Formula, System, Method, Remark, Isotropic ¹⁷O hyperfine coupling a [MHz], Axial ¹⁷O hyperfine coupling b (A∥ = a + 2b) [MHz]
monoclinic HfO₂, "defect pair of a substitutional tungsten impurity at the hafnium site and a substitutional scandium impurity at the hafnium site, charge -1, spin 1, about C1 symmetry, nucleus: O with 2 Hf at 2.04 to 2.10 Å and 1 W at 2.06 Å, 2.06 Å from the atom with the most spin", r²SCAN on HSE06 geometries, in a test radical the isotropic part was over 25% off the all-electron value, -2.41, -2.85